Calculated properties

Within DFT (LDA), ScCu$_2$InO$_4$ (space group P$\bar{3}$m1, No. 164) is found to have a calculated band gap of 0.69 eV.

SrNi$_2$Si$_2$ (space group I4/mmm, No. 139) (-2.4% (001) biaxial strain) was studied in DFT-HSE06, where its calculated band gap equals 0.00 eV.

Within B1WC, aluminum nitride (AlN) (space group Fm$\bar{3}$m, No. 225) (-1% (110) biaxial strain) is found to have a calculated band gap of 5.92 eV. In experiments on unstrained AlN (phase not stated), the band gap is 6.2 eV (298 K, second group's measurement, ±0.1 eV, optical absorption).

Within CAM-B3LYP, CdGeN2 (space group I-42d) is found to have a calculated band gap of 5.06 eV.